{"formula": "Li2Nb4O11 (100)", "sg": "#15", "xc": "DFT-r2SCAN", "surface energy [J/m2]": 0.8}
{"formula": "LuNiGa2", "sg": "Cmcm", "case": "(170) surface, no spin", "xc": "DFT-r2SCAN", "surface energy [J/m2]": 1.6}